Computed values

rev-vdW-DF2//r2SCAN+rVV10 gives the reaction HCl(g) → Cl(surface) + 1/2 H2(g) on Cl-covered Si(100) at 1.7 Cl atoms/nm², starting from the clean p(2×2) buckled-dimer surface (1.18 nm² cell) (remark: r2SCAN+rVV10 missed its lab check on metals) a mean reaction energy between zero coverage and this coverage of -1.74 eV. HSE06 on r2SCAN+rVV10 geometries predicts that polar orthorhombic Hf₀.₅Zr₀.₅O₂ (space group 29) with cation-site La at 6.25% and compensating O vacancies on 1.56% of the O sublattice ((001) film at +1% biaxial strain, one quasi-random Hf15Zr15La2O63 cell, uniform polarization reversal with oxygen crossing the cation planes, through Pbcm) (remark: not checked against measurements) has an energy barrier for polarization reversal of 173.2 meV per formula unit. r2SCAN+rVV10 gives an O atom (bonded to C, and to Mo of the surface) of intact adsorbed benzaldehyde on uncovered (110) face of molybdenum (coverage 0.89 per nm²) a bond length d(O-C) of 1.36 Å, a r(O_ads–Mo_surf) of 1.98 Å and a height above the topmost non-hydrogen atom of the adsorbate-free surface of 2.1 Å. r2SCAN+rVV10 predicts that the polar o-phase of HfO₂ (Pca2₁) ((011) film at -1% biaxial strain) (remark: not checked against measurements) has a calculated energy band gap of 4.99 eV. ωB97X-D3(BJ) gives gaseous AsFCl2⁺ (doublet, cation of: dichlorofluoroarsine) a Hirshfeld atomic charge of As of 0.71 e, a Hirshfeld atomic charge of F of -0.07 e, a Hirshfeld (stockholder) charge of each Cl atom of 0.18 e, a spin population (Hirshfeld) of the arsenic atom of 0.49, a spin population (Hirshfeld) of the fluorine atom of 0.09 and a Hirshfeld spin on each Cl of 0.21. r2SCAN + SOC predicts that La1 Rh1 (space group Cmcm) (r2SCAN structure, axes a < c < b) has a ⟨v_F⟩ of 5.25 ×10⁵ m/s. HSE06 on r2SCAN+rVV10 geometries gives the polar o-phase of ZrO₂ (Pca2₁) ((111) film at -1% biaxial strain, uniform polarization reversal through the tetragonal structure) (remark: not checked against measurements) an energy barrier for polarization reversal of 38.7 meV per formula unit. PBE0-D3(BJ)/SMD//B3LYP-D4 gives F⁻-induced Sn–O bond scission in the SnO₂ model cluster Sn(OH)₃-OSn(OH)₃ in water (1 further explicit water, etchant at 1 mol/L, a path on which the metal first binds the new group) (remark: this method missed its lab check; the change with temperature is unreliable; the metal has fewer neighbors than in many solids, so may react far more easily than its film; the metal may hold too few waters; with so few waters the separated reactants lie too high, so the etchant seems too reactive; ωB97M-V's barriers on metals are below measured ones; forms with a further bridge, which can be much lower, were left out) a log10(k_Eyring/s⁻¹) per bond at 80 °C with 1 mol/L etchant of 3.6. ωB97M(2)//PBE0-D3(BJ) predicts that the gas-phase reaction Hf(OMe)4(thf) → Hf(OMe)4 + THF (thf: tetrahydrofuran) (remark: not checked against measurements) has a bond strength as the dissociation enthalpy at T = 298 K of 56.6 kJ mol⁻¹. ωB97M-V//ωB97X-D3(BJ) predicts that gaseous Mo(iPrCp)2 (name: bis(isopropylcyclopentadienyl)molybdenum) has a Mo 4d component of the MO emptied upon vertical ionization of 80 %, a C 2p component of the MO emptied upon vertical ionization of 19 % and a r_rms (ionized orbital, vertical ionization) of 1.6 Å. ωB97X-D3(BJ) gives gaseous YBr2⁻ (singlet, anion of: yttrium dibromide) an Y–Br interatomic distance (central atom to ligand) of 2.638 Å and a θ(Br–Y–Br) of 180 °. ωB97M-V//ωB97X-D3(BJ) gives the gas-phase dissociative electron attachment e⁻ + ZnMe(NEtMe) → ZnMe + NEtMe⁻ (remark: not checked against measurements) a thermodynamic threshold energy at 0 K of 2.43 eV. collision-limit rate theory on CCSD(T)//ωB97X-D3(BJ) predicts that the homogeneous gas reaction in which Nb(CH₃)₃Cl₂ and Al(CH₃)₃ swap ligands to yield Nb(CH₃)₄Cl and Al(CH₃)₂Cl (remark: not checked against measurements; no saddle was found, and the real rate may be far lower; a second search found a slower path, over a saddle) has a log10 rate constant (upper bound, cm3 molecule-1 s-1, 100 °C, high-P limit) of -11.5, a log10 rate constant (upper bound, cm3 molecule-1 s-1, 200 °C, high-P limit) of -11.0, a log10 rate constant (upper bound, cm3 molecule-1 s-1, 300 °C, high-P limit) of -10.7 and a log10 rate constant (upper bound, cm3 molecule-1 s-1, 400 °C, high-P limit) of -10.4. hybrid DFT (HSE06) predicts that a Si dangling bond (backed by two Si and one O) with added H near the interface of HfO2/nitrided SiO2 on Si(001) (0.4 Å into the Si from interface 1, the upper (001) face of Si against SiO2) (remark: one site in one model; a lower structure may be missing; this method missed its lab check) has a BE w.r.t. interstitial H at 6.5 Å into Si (BE > 0 if bound, E_F = E_VBM of Si) of 1.90 eV, a H binding energy referenced to an interstitial site 6.5 Å inside the Si (Fermi level at the center of the Si bandgap, positive if favorable) of 2.76 eV and a binding energy E_B in the n-type limit (E_F at the Si CBM, reference: H interstitial 6.5 Å into the Si, positive means bound) of 2.57 eV. PBE0-D3(BJ)//ωB97X-D3(BJ) predicts that the gas-phase dissociative ionization e⁻ + Bi(SiH3) → Bi + SiH3⁺ + 2 e⁻ (remark: not checked against measurements) has a thermodynamic threshold energy at 0 K of 10.26 eV. r2SCAN-D4//ωB97X-D3(BJ) predicts that gaseous Ta(SH)5 (name: pentakis(sulfanyl)tantalum) (remark: not checked against measurements) has a VIE of 8.89 eV, an adiabatic IE of 8.25 eV, a vertical first electron affinity of 2.00 eV, an AEA of 2.43 eV and an anion vertical electron detachment energy (VEDE) of 2.73 eV. a collision-limit estimate on ωB97M(2)//PBE0-D3(BJ) gives the gas-phase reaction Ti(CF3)(NMe2)3 → Ti(NMe2)3 + CF3 (remark: not checked against measurements) an upper limit of log10 k∞ (k∞ in s⁻¹) at 200 °C of -15.5, an upper limit of log10 k∞ (k∞ in s⁻¹) at 300 °C of -9.4 and an upper limit of log10 k∞ (k∞ in s⁻¹) at 400 °C of -5.1. HISS + transition-state theory with a kT/h prefactor predicts that a threefold-coordinated Si atom (C_3≡Si•) near the interface of SiO₂ on polar 4H-SiC faces (0.8 Å into the 4H-SiC from interface 1, the Si face, (0001), of 4H-SiC against SiO2, total charge 0, reaction: Si-H + HCl → Si-Cl + H2) (remark: one path at one site in one model; not checked against measurements) has a log10(k_f/s⁻¹) with zero-point energy correction at 125 °C of -8.0, a log10(k_f/s⁻¹) with zero-point energy correction at 400 °C of 0.8, a zero-point-corrected log10 of the reverse reaction rate in s⁻¹ at 125 °C of -5.5 and a zero-point-corrected log10 of the reverse reaction rate in s⁻¹ at 400 °C of 2.3. ωB97M-V/SMD//B3LYP-D4 with no outer waters predicts that the aqueous conversion of C6H7O7⁻ (singlet, protonated at alcohol O and carboxyl O ×2) to C6H7O7⁻ (singlet, closed by a hydrogen bond from an acidic OH to another of its oxygens, protonated at alcohol O and carboxyl O ×2) (ligand, in any protonation state: citrate) (remark: not checked against measurements) has a standard Gibbs energy difference (products − reactants) at 25 °C of -15.6 kJ mol⁻¹. DFT (r2SCAN) predicts that polar orthorhombic Hf₀.₅Zr₀.₅O₂ (space group 29) with cation-site Co at 3.12% and compensating O vacancies on 1.56% of the O sublattice (stress-free, one quasi-random Zr16Hf15CoO63 cell, uniform polarization reversal with the polar and spacer layers swapping roles) (remark: the same calculation in r2SCAN+rVV10 missed its lab check; real films switch at far lower fields) has a homogeneous-switching coercive field from the path's steepest slope, forward of 11.8 MV/cm and a backward intrinsic coercive field (maximum-slope estimate from the switching path) of 10.3 MV/cm. DFT (r2SCAN) gives C1 Si1 (space group P6₃mc) (4H polytype, in biaxial tension in (11-20), equal strains in the plane, free along its normal) a lowest Christoffel eigenvalue ρv² over all propagation directions (14% biaxial strain) of 51.0 GPa. rev-vdW-DF2 with spin-orbit coupling gives bilayer α-In₂Se₃ with AbBcA BaCcB stacking (tetrahedral sides facing away from each other) (at +1% biaxial strain, sites lettered from the bottom, anions in capitals) (remark: not checked against measurements) a VB maximum position w.r.t. the vacuum above the slab (at 0.42 of the Γ→K segment) of -5.212 eV, a layer 1 character of the valence-band maximum (bottom layer = 1) of 51 %, a layer 2 character of the valence-band maximum (bottom layer = 1) of 49 %, an E_C(Γ) − E_vac,top of -4.845 eV, a CBM weight on layer 1 from the bottom of 49 % and a CBM weight on layer 2 from the bottom of 51 %. harmonic transition-state theory on rev-vdW-DF2 predicts that the IrSi(011) surface step from IrCl₃* + SiCl₃* to IrCl₂* + SiCl₄* (terminating layer Si, crystal axes b < a < c) (remark: this method missed its lab check on barriers; the barrier may be far too high, as the path may not begin at the reactant's lowest pose; the path may not begin at the reactant's pose; further bonds break past the saddle) has a log10 of the backward rate constant in site⁻¹ s⁻¹ at 300 °C and unit coverages of 4.9. scalar-relativistic r2SCAN predicts that an isolated neutral B–P atom pair (lowest electronic state found, spin-unrestricted) (remark: spin-contaminated, so the true ground state's may differ) has a number of excess majority-spin electrons at a distance of 0.15 Å of 0.00.